First-principles data

When monoclinic Li2In2SeS3 (space group C2) is calculated with r2SCAN, the average of the 4 shortest interatomic distances from the Li site is 2.470 Å.
We ran PBE on monoclinic Li2P2Te3S3 (space group Cm) and found that its average of the 4 shortest interatomic distances from the Li site is 2.720 Å.
We ran r2SCAN+D3(BJ) on monoclinic Li3AlGa2S3Se3 (space group Cm) and found that its average of the 4 shortest interatomic distances from the Li site is 2.628 Å.